Calculated properties

Cu(111) (clean surface), C atom (bonded to 2 C, and to 3 Cu of the surface; one of 2 alike) of intact adsorbed 3-hexyne, coverage 0.67 per nm²; r2SCAN+rVV10; C-C bond length (min) 1.37 Å; longest C–C bond 1.52 Å; length of the shortest bond from carbon to surface copper 2.06 Å; d_max(C–Cu) to the surface 2.12 Å; height along the surface normal, measured from the adsorbate-free slab's topmost heavy atom 1.5 Å
0.25 ML O(fcc)/Ir(111)-(2×2), C atom (in C7H9; bonded to 3 C) of the adsorbed product of the step Ru(EtCp)2 → Ru(EtCp)* + EtCp*, coverage 0.98 per nm²; r2SCAN+rVV10 (remark: the product may have lower forms); C-C bond length (min) 1.40 Å; longest C–C bond 1.49 Å; height along the surface normal, measured from the adsorbate-free slab's topmost heavy atom 1.9 Å